DFT results

Crystal & Space group & Case & Theory & Remark & Surface energy σ [J/m²] \\
\hline
Mg2InGaI6 & P2_1/m, #11 & (1 0 -3) facet & r²SCAN+rVV10 & - & 0.20 \\
Mg15Te4Se11 & P2_1, #4 & (2 0 -1) facet & r2SCAN & - & 0.46 \\
CdZnSn2N4 & Pc, #7 & (2 1 0) facet & r²SCAN+rVV10 & - & 1.71 \\
C12As4N12BrF31 & P1, #1 & (-1 1 2) facet & r²SCAN+rVV10 & - & 0.13 \\
TiPdAg2 & P2/m, #10 & (0 0 1) facet & r2SCAN & - & 0.86 \\
ZnTiSiO5 & Cc, #9 & (1 1 -2) facet & r2SCAN & may be polar & 1.25 \\
Ca23HgSb8(BO3)8 & P1, #1 & (1 -1 1) facet & r2SCAN & may be polar & 0.87 \\
TaMo5HTe8 & P-1, #2 & (1 0 1) facet & r2SCAN & - & 0.38 \\
ZrCu4Cd & F-43m, #216 & (1 1 0) facet & r2SCAN & - & 1.80 \\
Ni6RhZn3Ga2 & P1 & (001) surface, no spin & r2SCAN & - & 1.64 \\
InAlI3 & P2_1/c, #14 & (1 0 0) facet & r2SCAN & - & 0.07 \\
Cu2HfO4 & I4_1/a, #88 & (1 0 0) facet & r²SCAN+U & - & 1.72 \\